DFT results

With r2SCAN+rVV10, we obtain for the (001) face of stannite Cu2ZnSiTe4 (space group I-42m, No. 121) (terminated by half a plane of Cu, with 2 Te beneath, from the bulk band edges) an electron affinity of 3.96 eV. With r²SCAN, we obtain for the (100) surface of PrMoO4Br (space group P-1) (ending in O over O and Br, from the bulk band edges) (remark: 4f levels left out) an electron affinity of 5.06 eV. Calculations on the (100) surface of Li3SbS3 (space group Pna21) (ending in S over Li, from the bulk band edges) with r²SCAN yield an electron affinity of 3.08 eV. Calculations on the (011) face of Fe(TeO3)F (space group P21/c, No. 14) (F-terminated, with F and TeO beneath, from the bulk band edges) with HSE06 yield an electron affinity of 5.14 eV. With r²SCAN, we obtain for the (111) face of TiMnIrGe (space group F-43m, No. 216) (Mn-terminated, with Ge beneath, from the bulk band edges) an electron affinity of 2.85 eV. Calculations on the (011) face of Lu2Si2O7 (space group P21/c, No. 14) (O-terminated, with Lu, O and O beneath, from the bulk band edges) with r²SCAN yield an electron affinity of 1.23 eV. Calculations on the (110) surface of Sb2O5 (space group C2/c) (ending in O over SbO, from the bulk band edges) with r²SCAN yield an electron affinity of 6.02 eV. With HSE06, we obtain for the (101) face of andalusite (Al2SiO5) (O-terminated, with O and AlSi beneath, from the bulk band edges) an electron affinity of 2.08 eV. With r2SCAN+U, we obtain for the (110) face of Cr(BF4)2 (space group C2/c, No. 15) (F-terminated, with 3 F beneath, from the bulk band edges) an electron affinity of 5.31 eV. Calculations on the (112) face of CaSi(PO4)2 (space group C2/m, No. 12) (O-terminated, with O and P beneath, from the bulk band edges) with r²SCAN yield an electron affinity of 2.42 eV. Calculations on the (111) face of antifluorite Rb2S (Rb-terminated, with S beneath, from the bulk band edges) with r2SCAN+rVV10 yield an electron affinity of 0.77 eV. With r2SCAN+rVV10, we obtain for the (0001) face of TlTmTe2 (space group R-3m, No. 166) (terminated by half a plane of Tl, with Te beneath, from the bulk band edges) (remark: 4f levels left out) an electron affinity of 2.48 eV. With HSE06, we obtain for the (100) surface of Ge2SiO6 (space group C2/c) (ending in half a plane of Ge2O2 over 2 O, from the bulk band edges) an electron affinity of 2.96 eV. With r²SCAN, we obtain for the (110) face of chalcopyrite BeSnAs2 (space group I-42d, No. 122) (As-terminated, with BeSn beneath, from the bulk band edges) an electron affinity of 4.11 eV. With r²SCAN, we obtain for the (10-11) face of KAsF6 (space group R-3, No. 148) (terminated by half a plane of K, with F beneath, from the bulk band edges) an electron affinity of 1.68 eV. With r²SCAN, we obtain for the (110) surface of Y4C3 (space group I-43d) (ending in half a plane of Y over Y, from the bulk band edges) an electron affinity of 2.41 eV. With r²SCAN, we obtain for the (001) face of infinite-layer CaCuO2 (terminated by half a plane of CuO2, with Ca beneath, from the bulk band edges) an electron affinity of 5.47 eV. With r2SCAN+rVV10, we obtain for the (0001) surface of Na4CdP2 (space group R-3m) (ending in Na over P, from the bulk band edges) an electron affinity of 2.22 eV. With HSE06, we obtain for the (100) face of C5H5CoN5O3 (space group P-1, No. 2) (terminated by half a plane of H, with half a plane of N, C, H, C, half a plane of C, H, C, N, O, C, half a plane of N, half a plane of H and N beneath, from the bulk band edges) an electron affinity of 3.48 eV. Calculations on the (001) surface of Zn2GeAs4 (space group Pnma) (ending in 2 As over 2 Zn, from the bulk band edges) with HSE06 yield an electron affinity of 4.12 eV. With HSE06, we obtain for the (20-1) face of Bi2WO6 (space group C2/m, No. 12) (O-terminated, with O and Bi beneath, from the bulk band edges) an electron affinity of 4.27 eV. With HSE06, we obtain for the (110) face of Ag2InGaTe2Se2 (space group C2, No. 5) (Ag-terminated, with Te beneath, from the bulk band edges) an electron affinity of 4.43 eV. Calculations on the (10-1) face of Ge2TeS (space group P21/m, No. 11) (Te-terminated, with Ge beneath, from the bulk band edges) with r²SCAN yield an electron affinity of 4.00 eV. With r²SCAN, we obtain for the (110) face of chalcopyrite AgGaS2 (space group I-42d, No. 122) (S-terminated, with AgGa beneath, from the bulk band edges) an electron affinity of 4.49 eV. With HSE06, we obtain for the (110) face of Ag2CdSiSeS3 (space group Cm, No. 8) (terminated by half a plane of Se, with Ag beneath, from the bulk band edges) an electron affinity of 4.79 eV. With HSE06, we obtain for the (100) face of cubic KMnF3 (MnF2-terminated, with KF beneath, from the bulk band edges) an electron affinity of 0.65 eV. Calculations on the (10-1) face of Y2Bi2O7 (space group P21, No. 4) (O-terminated, with Bi beneath, from the bulk band edges) with HSE06 yield an electron affinity of 3.35 eV. With r²SCAN, we obtain for the (100) face of CaAsO3 (space group P-1, No. 2) (terminated by 2 O, with O beneath, from the bulk band edges) an electron affinity of 2.03 eV. With r2SCAN+rVV10, we obtain for the (001) surface of CdZn3Se4 (space group P-4m2) (ending in half a plane of Zn over Se, Zn, Se and Cd, from the bulk band edges) an electron affinity of 4.18 eV. Calculations on the (001) face of La2N2Se (space group C2/c, No. 15) (N-terminated, with La beneath, from the bulk band edges) with r²SCAN yield an electron affinity of 2.93 eV. Calculations on the (001) surface of Ba2La(CO3)3F (space group P21/m) (ending in BaF over 2 O, from the bulk band edges) with r²SCAN yield an electron affinity of -0.03 eV. Calculations on the (102) face of Sr2CuInO3S (space group P4/nmm, No. 129) (O-terminated, with In, SrO and Cu beneath, from the bulk band edges) with r²SCAN yield an electron affinity of 2.17 eV.